Computed values

compound, symmetry, method, result
cubic Cs2NiF6, "Fm-3m, No. 225", r2SCAN+U, magnetic moment 0.0 μB per atom
Ge2AsNCl2, Pc, rev-vdW-DF2, computed band gap 2.0 eV
tetragonal LaYbAlO4, "I4mm, No. 107", r2SCAN meta-GGA, formation energy -3.5 eV per atom
rhombohedral NaNiVF6, "R3, No. 146", r2SCAN+U, volume 13 Å³ per atom